{"compound": "O2 with 3/4 ML coadsorbed O on a single-layer Mo film on W(110)", "method": "BEEF-vdW (VASP, free layers: 2, k points: 12, layers: 4)", "O2 dissociation activation energy E_a [eV]": 0.00, "dissociative adsorption energy of O2 [eV]": -6.19, "work function before O2 adsorption [eV]": 6.32}
{"compound": "O2 on the oxygen-precovered (111) surface of rhodium (1/2 monolayer, -2% strain)", "method": "BEEF-vdW (Quantum ESPRESSO, free layers: 2, k points: 12, layers: 4)", "O2 dissociation activation energy E_a [eV]": 0.63, "dissociative adsorption energy of O2 [eV]": -0.77, "work function before O2 adsorption [eV]": 6.61}
{"compound": "O2 on Ir(111), bare", "method": "r2SCAN (our DFT code)", "O2 dissociation activation energy E_a [eV]": 0.00, "dissociative adsorption energy of O2 [eV]": -3.59, "work function before O2 adsorption [eV]": 5.48}
{"compound": "O2 on V(110), bare", "method": "the mean of r2SCAN and BEEF-vdW", "O2 dissociation activation energy E_a [eV]": 0.00, "dissociative adsorption energy of O2 [eV]": -10.29, "work function before O2 adsorption [eV]": 4.93}
{"compound": "O2 interacting with a clean Pt(111) slab", "method": "BEEF-vdW (VASP)", "O2 dissociation activation energy E_a [eV]": 0.00, "dissociative adsorption energy of O2 [eV]": -1.78, "work function before O2 adsorption [eV]": 5.91}
{"compound": "O2 interacting with a clean Ru(0001) slab", "method": "the mean of r2SCAN and BEEF-vdW", "O2 dissociation activation energy E_a [eV]": 0.00, "dissociative adsorption energy of O2 [eV]": -5.49, "work function before O2 adsorption [eV]": 5.12}
{"compound": "O2 interacting with the Zr(0001) slab carrying 1/2 ML of chemisorbed oxygen", "method": "the mean of r2SCAN and BEEF-vdW", "O2 dissociation activation energy E_a [eV]": 0.00, "dissociative adsorption energy of O2 [eV]": -10.95, "work function before O2 adsorption [eV]": 4.22}
{"compound": "O2 interacting with the Co(0001) slab carrying 3/4 ML of chemisorbed oxygen", "method": "the mean of r2SCAN and BEEF-vdW", "O2 dissociation activation energy E_a [eV]": 1.27, "dissociative adsorption energy of O2 [eV]": -1.54, "work function before O2 adsorption [eV]": 6.89}
{"compound": "O2 on O/Os(0001) (3/8 ML O*, remote from the pair)", "method": "BEEF-vdW (Quantum ESPRESSO, free layers: 2, k points: 12, layers: 4, spin orbit: False)", "O2 dissociation activation energy E_a [eV]": 0.00, "dissociative adsorption energy of O2 [eV]": -3.81, "work function before O2 adsorption [eV]": 5.85}
{"compound": "O2 interacting with the Al(111) slab carrying 1/4 ML of chemisorbed oxygen", "method": "BEEF-vdW (Quantum ESPRESSO, free layers: 2, k points: 12, layers: 4)", "O2 dissociation activation energy E_a [eV]": 0.00, "dissociative adsorption energy of O2 [eV]": -9.37, "work function before O2 adsorption [eV]": 4.19}
{"compound": "O2 on Nb(110), bare", "method": "r2SCAN (our DFT code, free layers: 2, k points: 12, layers: 4)", "O2 dissociation activation energy E_a [eV]": 0.00, "dissociative adsorption energy of O2 [eV]": -10.11, "work function before O2 adsorption [eV]": 4.59}
{"compound": "O2 interacting with a clean Ti(0001) slab", "method": "BEEF-vdW (VASP)", "O2 dissociation activation energy E_a [eV]": 0.00, "dissociative adsorption energy of O2 [eV]": -11.56, "work function before O2 adsorption [eV]": 4.55}
{"compound": "O2 interacting with a clean Mo(110) slab", "method": "BEEF-vdW (VASP, free layers: 2, k points: 12, layers: 4)", "O2 dissociation activation energy E_a [eV]": 0.00, "dissociative adsorption energy of O2 [eV]": -7.78, "work function before O2 adsorption [eV]": 4.77}